Formula	Theory	Remark	Result
I4/m Nb5Se4(110) on Fm-3m ZrO2(110)	r²SCAN+rVV10 with HSE06 band edges	this method failed a lab check: a barrier's change between two metals on one substrate	φ_Bn 1.12 eV; φ_Bp 3.88 eV
Fm-3m Ag(111) on F-43m ZrCoBi(110), fit 3	r²SCAN+rVV10 with HSE06 band edges	this method failed a lab check: a barrier's change between two metals on one substrate	φ_Bn 0.615 eV; φ_Bp 0.680 eV
NdSe(100) (Fm-3m) contact on LaVO4(010) (P21/c)	r²SCAN+rVV10 with HSE06 band edges	this method failed a lab check: a barrier's change between two metals on one substrate; 4f levels left out	φ_Bn 0.604 eV; φ_Bp 4.51 eV
Pm-3m NdZn(100) on P4mm BaTiO3(100)	r²SCAN+rVV10 with HSE06 band edges	this method failed a lab check: a barrier's change between two metals on one substrate; 4f levels left out	φ_Bn 0.0981 eV; φ_Bp 3.19 eV
RuAl(111) (Pm-3m) contact on HfS2(0001) (P-3m1)	r²SCAN+rVV10 with HSE06 band edges	this method failed a lab check: a barrier's change between two metals on one substrate	φ_Bn 0.254 eV; φ_Bp 1.59 eV
Pd(111) (Fm-3m) contact on GeTe(11-20) (R3m)	r²SCAN+rVV10 with HSE06 band edges	this method failed a lab check: a barrier's change between two metals on one substrate	φ_Bn 0.634 eV
PtSi on SiGe(110)	r²SCAN with HSE06 band edges	-	φ_Bn 0.813 eV; φ_Bp 0.221 eV
P63/mmc ZrNi3(0001) on F-43m CdTe(111)B, fit 2	r²SCAN+rVV10 with HSE06 band edges	this method failed a lab check: a barrier's change between two metals on one substrate	φ_Bn 0.482 eV; φ_Bp 0.809 eV
FeNi3(100) (Pm-3m) contact on Ag2BaSnS4(001) (I222)	r²SCAN+rVV10 with HSE06 band edges	this method failed a lab check: a barrier's change between two metals on one substrate	φ_Bn 1.00 eV; φ_Bp 0.317 eV
V2GaC(0001) (P63/mmc) contact on Ba2ZrO4(001) (I4/mmm)	r²SCAN+rVV10 with HSE06 band edges	this method failed a lab check: a barrier's change between two metals on one substrate	φ_Bn 0.161 eV; φ_Bp 4.45 eV
CoSi(110) (P213) contact on La3TaO7(001) (Cmcm)	r²SCAN+rVV10 with HSE06 band edges	this method failed a lab check: a barrier's change between two metals on one substrate	φ_Bn 1.80 eV; φ_Bp 3.12 eV
P-6m2 ZrTe(10-11) on P42/mnm MgF2(101), fit 2	r²SCAN+rVV10 with HSE06 band edges	this method failed a lab check: a barrier's change between two metals on one substrate	φ_Bn 2.07 eV; φ_Bp 7.56 eV